Computed values

Compound & Space group & Theory & Remark & Direct absorption onset at α = 1 μm⁻¹ [eV] & Calculated onset–gap separation (E_onset − E_gap) [eV] & Direct absorption onset at α = 10 μm⁻¹ [eV] & Linear absorption coefficient (direct transitions, 589 nm) [per μm] & Ideal solar cell efficiency η (thickness L = 0.5 μm, direct absorption) [%] \\
\hline
SrZnB2O5 & C2 & r²SCAN shifted to the HSE06 gap & - & 6.13 & 0.59 & 7.64 & 0.00 & 0.0 \\
SrV2O6 & C2/m & r²SCAN shifted to the HSE06 gap & - & 4.16 & 0.16 & 4.35 & 0.00 & 0.0 \\
LiAc(CN₂)₂ & P2₁/m, monoclinic & r²SCAN shifted to the HSE06 gap & - & 4.93 & 0.45 & 5.47 & 0.00 & 0.0 \\
Na₂BeCl₄ & Pnma, orthorhombic & r²SCAN shifted to the HSE06 gap & - & 7.16 & 0.17 & 7.79 & 0.00 & 0.0 \\
beta-NiC₂O₄ & - & r²SCAN+U shifted to the HSE06 gap & - & 5.18 & 0.13 & 5.28 & 0.00 & 0.0 \\
KCoMoCl₆ & C2, monoclinic & r²SCAN+U+rVV10 shifted to the HSE06 gap & - & 3.41 & 0.12 & 5.35 & 0.00 & 1.1 \\
Na2Pb3Cl8 & C2/m & r²SCAN shifted to the HSE06 gap+SOC & - & 3.90 & 0.06 & 4.28 & 0.00 & 0.1 \\
K2LiOCl & P4/mmm & r²SCAN shifted to the HSE06 gap & - & 3.99 & 0.31 & 5.84 & 0.00 & 0.0 \\
ordered Mg₀.₇₅Zn₀.₂₅O & Pmmm, orthorhombic & r²SCAN shifted to the HSE06 gap & - & 5.69 & 0.80 & 6.15 & 0.00 & 0.0 \\
Ba₃WO₆ & C2/m, monoclinic & r²SCAN shifted to the HSE06 gap & - & 4.67 & 0.63 & 5.01 & 0.00 & 0.0 \\
TlFe(AsO₄)₂ & I4̄m2, tetragonal & r²SCAN+U shifted to the HSE06 gap & - & 3.63 & 0.20 & 3.81 & 0.00 & 0.8 \\
Sr₂PdUO₆ & C2/m, monoclinic & r²SCAN shifted to the HSE06 gap & - & 3.00 & 0.19 & 3.84 & 0.00 & 4.2 \\
YbO(OH) & Pnma, orthorhombic & r²SCAN shifted to the HSE06 gap & - & 5.37 & 0.31 & 5.59 & 0.00 & 0.0 \\
CaYbI₄ & C2/m, monoclinic & r²SCAN+rVV10 shifted to the HSE06 gap & - & 3.14 & 0.04 & 3.33 & 0.00 & 3.2 \\
C12H8Cl2O9Pb2S2 & P-1 & r²SCAN+rVV10 shifted to the HSE06 gap & - & 4.08 & 0.05 & 4.16 & 0.00 & 0.0 \\
C₂₀H₂₈CuN₁₀O₈ & P1̄, triclinic & r²SCAN+rVV10 shifted to the HSE06 gap & - & 5.75 & 1.50 & 6.09 & 0.00 & 0.0 \\
BaNpO₄(OH)·H₂O & P1̄, triclinic & r²SCAN shifted to the HSE06 gap+SOC & - & 3.80 & 0.55 & 4.73 & 0.00 & 1.2 \\
Ge₂As₂O₇ & P1̄, triclinic & r²SCAN shifted to the HSE06 gap & - & 5.39 & 0.14 & 5.58 & 0.00 & 0.0 \\
BaBi₂O₆ & P3̄1m, trigonal & r²SCAN shifted to the HSE06 gap & - & 3.28 & 0.46 & 3.57 & 0.00 & 2.9 \\
LiLa(CN₂)₂ & P2₁/m, monoclinic & r²SCAN shifted to the HSE06 gap & - & 4.53 & 0.26 & 4.79 & 0.00 & 0.0 \\
KErIn₂I₆ & R3, rhombohedral & r²SCAN+rVV10 shifted to the HSE06 gap & 4f levels left out & 3.49 & 0.11 & 3.62 & 0.00 & 1.2 \\
BaSeO₄ & P2₁/c, monoclinic & r²SCAN shifted to the HSE06 gap & - & 6.77 & 0.68 & 7.13 & 0.00 & 0.0 \\
C₈H₁₈N₃S₃V & P2₁, monoclinic & r²SCAN+rVV10 shifted to the HSE06 gap & - & 3.45 & 0.28 & 3.73 & 0.00 & 1.7 \\
Rb₂Er₂ZrS₆ & C2/m, monoclinic & r²SCAN+rVV10 shifted to the HSE06 gap & 4f levels left out & 3.42 & 0.65 & 3.57 & 0.00 & 1.4 \\